Q: What does optB88-vdW//r2SCAN+rVV10 give for tetrakis(ethylmethylamido)hafnium adsorbed on a full inhibitor layer of aniline (bound by aniline + OH* → C6H6N* + H2O; 4.2 per nm²) on amorphous HfO2 with 6.7 OH per nm² (1.19 nm² cell) (remark: not checked against measurements; crowded by its periodic images; one patch of a glass that a learned potential made)?
A: The molecular adsorption energy (negative if bound) is -1.13 eV.

Q: What does HSE06-D3(BJ)//r2SCAN+rVV10 give for the etch step *NH + HCl(g) → Cl (on 1 Al) + *NH-H (HCl splitting its H-Cl bond; once the site has reacted with 1 HCl) on clean (10-10) facet of AlN (lateral cell size: 0.93 nm²)?
A: The computed gap of the thin slab with its surface states (before the step) is 3.78 eV, the highest occupied level of the slab (before the step, relative to vacuum) is -6.76 eV, the lowest unoccupied level of the slab (before the step, relative to vacuum) is -2.98 eV, the computed gap of the thin slab with its surface states (at the transition state) is 3.66 eV and the computed gap of the thin slab with its surface states (with the products adsorbed) is 3.98 eV.

Q: What does PBEsol give for diffusion of the Si vacancy in bulk tetragonal MoSi2 (remark: the same calculation in r2SCAN missed its lab check)?
A: The migration barrier is 0.59 eV.

Task: estimate the PBEsol ΔSCF on r2SCAN+rVV10 geometries result for an F atom (in F3W; bonded to W) of the adsorbed product of the step WF4* → WF3* + F* (earlier: WF6 dissociates at its bond to F, then the fragment gives F to the face) on clean Ru(0001) surface (θ = 0.99 nm⁻²) (remark: not checked against measurements; the product may have lower forms).
Answer: core-level F 1s binding-energy shift (relative to F bonded to W in gaseous WF6, after adding the adsorbate-free surface's work function) -4.52 eV

Task: estimate the PBE0-D3(BJ)//ωB97X-D3(BJ) result for the gas-phase dissociative ionization e⁻ + Bi(SH) → Bi + SH⁺ + 2 e⁻ (remark: not checked against measurements).
Answer: thermochemical threshold energy at 0 K 12.71 eV

Task: estimate the HISS result for interstitial O in non-crystalline In-Zn oxide of metal ratio In:Zn = 2:1 (mean over sites, Fermi level at the conduction band minimum, against ½O2) (remark: a learned potential made the glass; not checked against measurements, and a related check on crystals missed).
Answer: formation energy (charge 0) 0.63 eV and formation energy (charge -2) -1.29 eV

Q: What does rev-vdW-DF2 give for a vacancy of W beside O on Se's site in free-standing monolayer 2H-WSe2 (remark: such values missed their lab check)?
A: The transition level above valence band (-1/-2) is 1.76 eV, the transition level below conduction band (-1/-2) is -0.16 eV and the transition level relative to the vacuum level (-1/-2) is -3.56 eV.

Q: What does ωB97M-V//ωB97X-D3(BJ) give for O loss from BiOCl⁺ to give BiCl⁺ in the gas phase (remark: not checked against measurements)?
A: The dissociation energy at 0 K is 1.93 eV.

Task: estimate the r2SCAN+rVV10//rev-vdW-DF2 result for the reaction CF4* → CF3* + F* on Ir(211) (remark: the same calculation in rev-vdW-DF2 missed its lab check; the barrier may be too low, as DFT didn't follow the whole path).
Answer: activation barrier from the adsorbed reactant 1.62 eV and energy of the transition state relative to the gas-phase reactant 1.34 eV

Q: What does scalar-relativistic LDA give for a neutral Ge atom interacting with a neutral Ba atom in vacuum (lowest state identified, atoms colliding head-on, vs. initial relative kinetic energy) (remark: not checked against measurements)?
A: The distance of closest approach (at 1000 eV) is 0.666 Å and the distance of closest approach (at 3000 eV) is 0.4707 Å.

Q: What does RPBE//rev-vdW-DF2 give for HCl adsorbed on Rh(111) precovered with 7.0 Cl per nm² (1.01 nm² cell) (remark: the same calculation in rev-vdW-DF2 missed its lab check on clean surfaces; it binds differently on the clean surface)?
A: The change in adsorption energy from the clean surface (positive if weaker) is -0.10 eV.

Q: What does r2SCAN + SOC + Boltzmann transport with a constant mean free path give for Y3In5 (Cmcm) (r2SCAN-relaxed structure, b < a < c) (remark: not checked against measurements)?
A: The transverse orbital magnetoresistance Δρ/ρ (averaged over three axes, with field times mean free path at 100 T nm) is 4.7 %, the transverse orbital magnetoresistance Δρ/ρ (averaged over three axes, with field times mean free path at 1000 T nm) is 97 %, the longitudinal orbital magnetoresistance Δρ/ρ (averaged over three axes, with field times mean free path at 100 T nm) is 1.6 % and the longitudinal orbital magnetoresistance Δρ/ρ (averaged over three axes, with field times mean free path at 1000 T nm) is 18 %.

Q: What does TASK give for a Si dangling bond back-bonded to three Si atoms near the interface of a Si(001)/SiO2/HfO2 stack (interface 1 (SiO2 on the upper Si(001) face), 0.6 Å into the Si) (remark: one site in one model; one charge is only metastable; the same calculation in HSE06 failed its lab check)?
A: The transition level above valence band of Si (+1/0) is -0.33 eV.

Q: What does r2SCAN+rVV10 give for the reaction C2H3O2* + H2 → AcOH + H* at a full inhibitor layer of acetic acid (bound by AcOH + NH2* → C2H3O2* + NH3; 4.3 per nm²) on a-Si3N4 surface bearing 4.3 NH2 groups and 4.3 NH groups per nm² (1.16 nm² periodic slab model) (remark: its edge-sharing tetrahedra may be unusually reactive; one patch of a glass that a learned potential made; the slab has a lower form)?
A: The length of the new H-Si bond in the product is 1.47 Å.

Task: estimate the r2SCAN on HSE06 geometries result for the complex formed by a germanium-for-indium substitution and a nitrogen-for-oxygen substitution in c-In2O3 (charge +1, spin 1/2, on the In site with 6 O at a mean 2.18 Å, about C1 symmetry, nucleus: In with 5 O at 2.14 to 2.22 Å and 1 N at 2.21 Å, 2.21 Å from the atom with the most spin) (remark: this charge is never the stable one; the isotropic part lacks core polarization).
Answer: isotropic ¹¹⁵In hyperfine coupling a -163 MHz and axial ¹¹⁵In hyperfine coupling b (A∥ = a + 2b) -1.36 MHz

Q: What does HSE06 on r2SCAN geometries give for an O atom (neighbours Ga at 1.86 Å (which has 5 O), Ga at 1.89 Å (6 O), In at 2.12 Å (5 O); 3.18 Å from the defect) at an O vacancy (charge +1; the missing O was bonded to 1 In and 2 Ga; nearest metals Ga at 2.0 Å, In at 2.1 Å, Ga at 2.6 Å, Ga at 2.9 Å and In at 3.6 Å) in amorphous In-Ga-O with In:Ga = 2:1 (remark: not checked against measurements; a learned potential made the glass; the structure isn't a minimum in HSE06; it may ionize in a larger cell; this form is never the stable one in HSE06)?
A: The isotropic ¹⁷O hyperfine coupling is -69.8 MHz, the principal ¹⁷O hyperfine value (smallest in size) is -60.4 MHz, the principal ¹⁷O hyperfine value (middle in size) is -60.6 MHz and the principal ¹⁷O hyperfine value (largest in size) is -88.5 MHz.